Calculated properties

HSE06 gives substitutional Si on the Be site in wurtzite beryllia (electrically neutral) a Si-O bond length (2 nearest O atoms) of 1.72 angstrom, a k_stretch(Si–O) for the 2 nearest O atoms of 13.5 eV/Å², a 3rd shortest Si–O interatomic distance of 1.75 angstrom, a Si–O bond-stretching force constant k (3rd closest O atom) of 10.8 eV/Å², a Si–O distance (4th nearest O atom) of 1.84 angstrom and a Si–O stretching force constant for the 4th nearest O atom of 2.6 eV/Å². PBEsol predicts that substitutional Si on the Zn site in zinc(II) oxide (defect charge of +2) has a Si-O bond length (4 nearest O atoms) of 1.68 angstrom and a k_stretch(Si–O) for the 4 nearest O atoms of 17.2 eV/Å². r2SCAN gives substitutional Si on the Ga site in corundum-type gallia (defect charge of +1) a Si-O bond length (3 nearest O atoms) of 1.77 angstrom, a k_stretch(Si–O) for the 3 nearest O atoms of 6.4 eV/Å², a Si–O distance (4th to 6th nearest O atoms) of 1.90 angstrom and a bond-stretching force constant k between Si and its 4th through 6th closest O atoms of 0.2 eV/Å². HSE06 predicts that substitutional Si on the Al site in sapphire (aluminium oxide) (defect charge of -1) has a Si–O distance (4th nearest O atom) of 2.38 angstrom, a Si–O stretching force constant for the 4th nearest O atom of 1.1 eV/Å², a Si–O distance (5th nearest O atom) of 2.40 angstrom, a Si–O stretching force constant for the 5th nearest O atom of 0.6 eV/Å², a Si–O distance (6th nearest O atom) of 2.43 angstrom and a Si–O stretching force constant for the 6th nearest O atom of 1.2 eV/Å². HSE06 predicts that substitutional Si on the Hf site in monoclinic hafnium dioxide (neutral charge state, relaxed off-site Si configuration) has a Si–O distance (7th nearest O among the neighbors of Si and of its original site) of 2.90 angstrom and a k_stretch(Si–O) for the 7th closest O to Si among those adjacent to it or to its initial site of -1.5 eV/Å². r2SCAN predicts that substitutional Si on the Sn site in rutile stannic oxide (P42/mnm, tetragonal) (electrically neutral) has a Si-O bond length (4 nearest O atoms) of 1.84 angstrom, a k_stretch(Si–O) for the 4 nearest O atoms of 2.1 eV/Å², a Si–O distance (5th to 6th nearest O atoms) of 1.89 angstrom and a bond-stretching force constant k between Si and its 5th through 6th closest O atoms of -0.5 eV/Å². PBEsol gives substitutional Si on the Zn site in indium gallium zinc oxide (R3m, rhombohedral) (ordered structure, +2 charge state) (remark: its small supercell probably lowers the symmetry) a Si-O bond length (3 nearest O atoms) of 1.68 angstrom, a k_stretch(Si–O) for the 3 nearest O atoms of 16.6 eV/Å², a Si–O distance (4th nearest O atom) of 1.69 angstrom, a Si–O stretching force constant for the 4th nearest O atom of 14.8 eV/Å², a Si–O distance (5th nearest O atom) of 2.62 angstrom and a Si–O stretching force constant for the 5th nearest O atom of -2.3 eV/Å².